DFT results

Lu₄B₃C₄ (space group No. 10), neutral vacant C site (site 1 of 2), calculated in a cell of 44 atoms / r2SCAN / electronic density of states near the Fermi level (within about 0.4 eV): 0.193 states/eV per atom
Hf₂CoNiSi₂ (space group No. 160) / MGGAC / electronic density of states near the Fermi level (within about 0.4 eV): 0.583 states/eV per atom / spin polarization ratio near the Fermi energy: -52.03 % / largest on-site spin moment: 0.981 μB